DFT results

Q: What does TASK give for Mg$_2$Ag$_2$Sr$_3$P$_4$ (P$\bar{3}$m1) (+2% biaxial strain in the (10-10) plane, other dimensions held)?
A: The calculated lowest direct bandgap is 1.396 eV.

Q: What does HSE06 give for YNbN2 (P63/mmc) (+4.5% biaxial strain in the (0001) plane, other dimensions held)?
A: The calculated lowest direct bandgap is 0.862 eV, the energy relative to the unstrained structure is 85.42 meV atom⁻¹ and the average in-plane stress (tensile positive) is 23.06 GPa.

Task: estimate the HSE06 result for Al$_5$InAs$_4$Sb$_2$ (P3m1).
Answer: calculated lowest direct bandgap 0.254 eV

Q: What does HSE06 give for ZnSiN2 (I-42d)?
A: The calculated lowest direct bandgap is 4.832 eV.